Simulation summary

Task: estimate the r²SCAN+rVV10 result for a single Cu adatom on Cu(111) under 3% of biaxial tension (remark: not checked against measurements).
Answer: lowest hopping diffusion barrier 0.065 eV

Q: What does r²SCAN+rVV10 give for a single Cu adatom on Co(0001) with 0.25 ML Ga substituted into the top layer (remark: not checked against measurements; the added element's arrangement is assumed)?
A: The lowest hopping diffusion barrier is 0.367 eV.

Q: What does DFT-PBEsol give for an isolated Al adatom on Au(111) (remark: the same calculation in r2SCAN+rVV10 missed its lab check on barriers)?
A: The lowest hopping diffusion barrier is 0.092 eV and the barrier for replacement of a surface-layer atom by the adatom (exchange process) is 0.322 eV.

Task: estimate the r²SCAN+rVV10 result for an isolated Ru adatom on Mo(100) (remark: this method missed its lab check on barriers; the program warned about an electronic state; the slab's magnetism may be an artefact).
Answer: lowest hopping diffusion barrier 1.151 eV

Q: What does r²SCAN+rVV10 give for an isolated C adatom on Ru(0001) (remark: this method missed its lab check on barriers; the program warned about an electronic state)?
A: The lowest hopping diffusion barrier is 0.796 eV.

Task: estimate the rev-vdW-DF2 result for a single Co adatom on monolayer 1T-HfS2 (remark: the same calculation in r2SCAN+rVV10 missed its lab check on barriers).
Answer: lowest hopping diffusion barrier 1.029 eV

Task: estimate the DFT-PBEsol result for a single H adatom on Ag(111) (remark: the same calculation in r2SCAN+rVV10 missed its lab check on barriers).
Answer: lowest hopping diffusion barrier 0.119 eV

Task: estimate the DFT-PBEsol result for a single Ru adatom on W(110) with 0.25 ML Ge substituted into the top layer (remark: not checked against measurements; the added element's arrangement is assumed).
Answer: lowest hopping diffusion barrier 0.869 eV and barrier for replacement of a surface-layer atom by the adatom (exchange process) 0.214 eV

Task: estimate the DFT-PBEsol result for a single Au adatom on Pt(111) (remark: the same calculation in r2SCAN+rVV10 missed its lab check on barriers).
Answer: lowest hopping diffusion barrier 0.208 eV

Q: What does r²SCAN+rVV10 give for an isolated Ir adatom on Rh(111) (remark: this method missed its lab check on barriers; functionals disagree on its spin; the slab's magnetism may be an artefact)?
A: The lowest hopping diffusion barrier is 0.197 eV.

Q: What does RPBE give for Cu_1 on clean TiN(100) (remark: the same calculation in r2SCAN+rVV10 missed its lab check on barriers; the program warned about an electronic state)?
A: The lowest hopping diffusion barrier is 0.039 eV.

Task: estimate the r²SCAN+rVV10 result for a single Cu adatom on a MoSe₂ monolayer (remark: this method missed its lab check on barriers).
Answer: lowest hopping diffusion barrier 0.329 eV

Task: estimate the RPBE result for an isolated C adatom on Ti(0001) (remark: the same calculation in r2SCAN+rVV10 missed its lab check on barriers; the adatom is metastable, as it's lower once it enters or rearranges the surface; it may sink or react before it hops).
Answer: lowest hopping diffusion barrier 0.467 eV

Task: estimate the DFT-PBEsol result for a single Co adatom on Si(100)-(2×1), with one Cl on each dimer atom (remark: the same calculation in r2SCAN+rVV10 missed its lab check on barriers; it lies within the top layers, so is no ordinary adatom; functionals disagree on its spin).
Answer: lowest hopping diffusion barrier 1.763 eV

Task: estimate the RPBE result for isolated Al_ad on θ-TaN(0001) (clean, Ta termination) (remark: the same calculation in r2SCAN+rVV10 missed its lab check on barriers).
Answer: lowest hopping diffusion barrier 0.173 eV

Q: What does RPBE give for an isolated Ru adatom on Pd(111) (remark: the same calculation in r2SCAN+rVV10 missed its lab check on barriers; the slab's magnetism may be an artefact)?
A: The lowest hopping diffusion barrier is 0.110 eV.